Calculated properties

We ran r2SCAN + T-matrix and Boltzmann transport on sodium at the carbon position in 3C-SiC (1×10²⁰ defects per cm³ in the +2 charge state, 1 unpaired spin each, Na displaced from the lattice site, without phonon-carrier scattering) (remark: this method missed its lab check on dopants that give free carriers; the defect's scattering is probably a little low; leaves out scattering by the defect's spin or reorientation; rough, as an atom is too loosely held to be harmonic) and found that its κ<sub>ph</sub> at 300 K for a 20 nm phonon-boundary scattering length is 27.3 W m-1 K-1, its κ<sub>ph</sub> at 300 K for a 100 nm phonon-boundary scattering length is 54.9 W m-1 K-1 and its κ<sub>ph</sub> at 300 K for a 1000 nm phonon-boundary scattering length is 85.5 W m-1 K-1.